Compound  Space group  Method  Mixing enthalpy with respect to R3m TiCl$_2$ and R3m TiBr$_2$ [meV per atom]
Ti$_3$Br$_2$Cl$_4$  P1, triclinic  r2SCAN+D3(BJ)  4.742